DFT results

- Zr2PbCaO6 (Pmm2, #25), at 2.5 GPa: DFT-PBE lattice constant a 4.081 Å, lattice constant b 8.202 Å, lattice constant c 4.308 Å, density 6.054 g/cm³, mean distance to the nearest neighbour 2.116 Å, mean distance from the Ca site to its 8 nearest neighbours 2.654 Å